DFT results

Task: estimate the r²SCAN+rVV10 with HSE06 band edges result for NaI(110) (Fm-3m) on top of ZnS(110) (F-43m).
Answer: valence band offset ΔEv (positive if lower in ZnS) -0.556 eV and conduction band offset ΔEc (positive if lower in ZnS) 0.508 eV

Q: What does r²SCAN+rVV10 with HSE06 band edges give for CuBS2(110) (I-42d) on top of PtS(101) (P4_2/mmc)?
A: The valence band offset ΔEv (positive if lower in PtS) is -0.391 eV and the conduction band offset ΔEc (positive if lower in PtS) is 0.779 eV.

Task: estimate the r²SCAN+rVV10 with HSE06 band edges result for ZnGa2Te4(100) (I-4) on top of InP(100) (F-43m).
Answer: valence band offset ΔEv (positive if lower in InP) 0.0705 eV and conduction band offset ΔEc (positive if lower in InP) 0.228 eV

Q: What does r²SCAN+rVV10 with HSE06 band edges give for ZnGeP2(110) (I-42d) on top of GaSb(110) (F-43m)?
A: The valence band offset ΔEv (positive if lower in GaSb) is -0.607 eV and the conduction band offset ΔEc (positive if lower in GaSb) is 0.647 eV.

Task: estimate the r²SCAN+rVV10 with HSE06 band edges result for I4/mmm Li2CN2(101) on Cmc21 Si2N2O(110).
Answer: valence band offset ΔEv (positive if lower in Si2N2O) 1.39 eV and conduction band offset ΔEc (positive if lower in Si2N2O) -0.341 eV

Task: estimate the r²SCAN+rVV10 with HSE06 band edges result for GaP(110) (F-43m) on top of RbLaSe2(10-14) (R-3m).
Answer: valence band offset ΔEv (positive if lower in RbLaSe2) 0.346 eV and conduction band offset ΔEc (positive if lower in RbLaSe2) -0.312 eV

Task: estimate the r²SCAN+rVV10 with HSE06 band edges result for Ba2CaWO6(001) (I4/m) on top of GaAs(100) (F-43m), lattice match 2.
Answer: valence band offset ΔEv (positive if lower in GaAs) -2.93 eV and conduction band offset ΔEc (positive if lower in GaAs) 0.00987 eV

Q: What does r²SCAN+rVV10 with HSE06 band edges give for AlPO4(0001) (P3_121) on top of ZnPtF6(01-12) (R-3), lattice match 2?
A: The valence band offset ΔEv (positive if lower in ZnPtF6) is 1.63 eV and the conduction band offset ΔEc (positive if lower in ZnPtF6) is 5.21 eV.

Q: What does r²SCAN+rVV10 with HSE06 band edges give for GaAs(110) (F-43m) on top of AgAlTe2(101) (I-42d)?
A: The valence band offset ΔEv (positive if lower in AgAlTe2) is 0.411 eV and the conduction band offset ΔEc (positive if lower in AgAlTe2) is -0.245 eV.

Q: What does r²SCAN+rVV10 with HSE06 band edges give for SnO2(100) (P4_2/mnm) on top of Mg3Sb2(0001) (P-3m1), lattice match 2?
A: The valence band offset ΔEv (positive if lower in Mg3Sb2) is -3.41 eV and the conduction band offset ΔEc (positive if lower in Mg3Sb2) is -1.08 eV.

Task: estimate the r²SCAN+rVV10 with HSE06 band edges result for Ba3V2O8(01-12) (R-3m) on top of BeTe(110) (F-43m).
Answer: valence band offset ΔEv (positive if lower in BeTe) -4.04 eV and conduction band offset ΔEc (positive if lower in BeTe) -1.08 eV

Task: estimate the r²SCAN+rVV10 with HSE06 band edges result for SrMg2Sb2(0001) (P-3m1) on top of MoS2(0001) (P6_3/mmc).
Answer: valence band offset ΔEv (positive if lower in MoS2) 1.18 eV and conduction band offset ΔEc (positive if lower in MoS2) 1.03 eV

Q: What does r²SCAN+rVV10 with HSE06 band edges give for Rb2Te(111) (Fm-3m) on top of CuInSe2(103) (I-42d), lattice match 2?
A: The valence band offset ΔEv (positive if lower in CuInSe2) is 0.0574 eV and the conduction band offset ΔEc (positive if lower in CuInSe2) is 1.84 eV.

Q: What does r²SCAN+rVV10 with HSE06 band edges give for CsS(101) (Immm) on top of Sr2In2O5(100) (Ima2)?
A: The valence band offset ΔEv (positive if lower in Sr2In2O5) is 0.208 eV and the conduction band offset ΔEc (positive if lower in Sr2In2O5) is 0.613 eV.

Q: What does r²SCAN+rVV10 with HSE06 band edges give for Cmce P(010) on P-43m Cu3NbS4(110)?
A: The valence band offset ΔEv (positive if lower in Cu3NbS4) is 0.664 eV and the conduction band offset ΔEc (positive if lower in Cu3NbS4) is -1.52 eV.

Task: estimate the r²SCAN+rVV10 with HSE06 band edges result for P-4m2 AlGaAs2(100) [zincblende (110)] on I-42d AgAlTe2(101).
Answer: valence band offset ΔEv (positive if lower in AgAlTe2) 0.272 eV and conduction band offset ΔEc (positive if lower in AgAlTe2) 0.0598 eV